Simulation summary

According to r2SCAN+rVV10, an m-ZrO2 (-111) slab in vacuum (P21/c, 6 cation layers) (after adsorption of 2 H2O per 44 Å² on each of the two surfaces) (remark: this method missed its lab check) has an E_surf (mean of both faces, relative to the crystal and free H2O at 0 K) of 0.32 J/m² and a ΔE per adsorbed H2O with respect to the clean film (negative when adsorption is favored) of -1.440 eV. According to r2SCAN on r2SCAN+rVV10 geometries, an m-Hf0.5Zr0.5O2 (010) slab in vacuum (P21/c, 6 cation layers) (alternating Hf and Zr planes, 1×2 supercell, clean surfaces) (remark: not checked against measurements) has an E_surf (mean of both faces) of 1.46 J/m², a total energy relative to the bulk m-phase (P21/c) of 404.6 meV per cation and an absolute vacuum-level difference between the two surfaces of 0.02 eV. At the LDA on r2SCAN+rVV10 geometries level, an m-HfO2 (110) slab in vacuum (P21/c, 8 cation layers) (peroxo groups on both surfaces from 1 additional O per 38 Å² on each) (remark: not checked against measurements) shows an E_surf (mean of both faces, relative to the crystal and free O2 at 0 K) of 1.62 J/m², an E_rel w.r.t. monoclinic P21/c bulk and O2(g) at 0 K of 480.1 meV per cation, an energy change on O2 uptake by the bare film to form peroxide, per oxygen atom added (negative if favored) of -0.223 eV and an absolute vacuum-level difference between the two surfaces of 0.00 eV. According to PBEsol on r2SCAN+rVV10 geometries, a free-standing (100)-cut slab of Pbca TiO2 (brookite) containing 6 layers of metal atoms (planes indexed in a 9.2 × 5.4 × 5.1 Å lattice, strained by +2% along both in-plane axes, bare surfaces) (remark: not checked against measurements) has an E_surf (mean of both faces, relative to the equally strained crystal) of 0.85 J/m² and an absolute vacuum-level difference between the two surfaces of 0.00 eV.